Computed values

| Compound | Symmetry | Functional | Refractive index | Birefringence | expt. |
|---|---|---|---|---|---|
| trigonal yttrium oxyfluoride | - | r²SCAN, of the electrons alone, at long wavelengths | 1.799 | 0.064 | YOF (orthorhombic): refractive index = 1.76 (at 589 nm) |
| kesterite Na₂ZnSnS₄ | - | r²SCAN, of the electrons alone, at long wavelengths | 2.081 | 0.019 | - |
| Sr₃As₁₁P₃ | P2₁ | r²SCAN, of the electrons alone, at long wavelengths | 3.159 | 0.274 | - |
| AgCa₂YS₄ | Cmmm | r²SCAN, of the electrons alone, at long wavelengths | 2.361 | 0.027 | - |
| ScAgZnAsP | P3m1 | PBE, of the electrons alone | 4.814 | 0.012 | - |
| LiHoCu2Cl6 | Pmn21 | r²SCAN, of the electrons alone, at long wavelengths | 1.814 | 0.132 | - |
| NbVO₅ | Cc | r²SCAN, of the electrons alone, at long wavelengths | 2.182 | 0.186 | - |
| SrGa₂Sb₂O₇ | R32 | r²SCAN, of the electrons alone, at long wavelengths | 1.854 | 0.149 | - |
| Rb₇CaLu₆F₂₇ | Imm2 | r²SCAN, of the electrons alone, at long wavelengths | 1.404 | 0.010 | - |
| Ba2NiZrO6 | Fm-3m | r²SCAN, of the electrons alone, at long wavelengths | 2.890 | 0.000 | - |
| NaAsTe₂ | R3̄m | r²SCAN, of the electrons alone, at long wavelengths | 4.090 | 1.873 | - |
| FeAsSe | P21/c | r²SCAN, of the electrons alone | 4.801 | 0.064 | - |
| NaI₂F | P6̄m2 | r²SCAN, of the electrons alone, at long wavelengths | 1.914 | 0.604 | - |
| LiScZnP₂ | P3m1 | r²SCAN, of the electrons alone, at long wavelengths | 3.650 | 0.025 | - |
| LuO(OH) (lutetium oxyhydroxide) | P2₁/m | r²SCAN, of the electrons alone, at long wavelengths | 1.893 | 0.069 | - |
| wurtzite cadmium telluride | P6₃mc | r²SCAN, of the electrons alone, at long wavelengths | 2.703 | 0.019 | CdTe (F-43m): refractive index = 2.6 (approximate) |